Crystal & Space group & Case & Method & Remark & Formation enthalpy [eV] \\
\hline
La-Sn-Bi compound La6SnBi & P4/mmm, no. 123 & neutral antisite Sn on the Bi sublattice (Sn_{Bi}), vs. pure elements, 32 atoms/cell & HSE06 & doubtful: it includes the strain energy of another functional's geometry & 0.20 \\